We ran EV93 on the (110) surface of Ba4MgIn [P4/mmm] (9.0 Å film) and found that its electron work function is 2.28 eV.
When a slab cut parallel to the (0001) plane of MnNi9Pt2 (approximately 12 Å thick, {111} in cubic notation, with cobalt replacing the outermost nickel) is calculated with HSE06, the electron work function is 4.85 eV.
When a (110) slab of NbRh3Ti2 [P4/mmm, no. 123] (8.2 Å thick) is calculated with r2SCAN, the electron work function is 4.27 eV.
When the (110) surface of C54 TiGe2 [Fddd] (6.5 Å film) is calculated with HSE06, the electron work function is 4.61 eV.
When the (10-10) surface of MnNiSe2 [P-3m1] (12.6 Å film) is calculated with PBEsol, the electron work function is 5.01 eV.
When a (100) slab of SZn2Zr4 [C2/m, no. 12] (4.4 Å thick) is calculated with PBEsol, the electron work function is 3.63 eV.
We ran r2SCAN on a (11-20) slab of As2PtRb4 [R-3m, no. 166] (14.5 Å thick) and found that its electron work function is 2.15 eV.
We ran PBEsol on a slab cut parallel to the (110) plane of Ag2RhSr4 (thickness ≈ 13 Å, indices referred to the ordered cell) and found that its electron work function is 2.64 eV.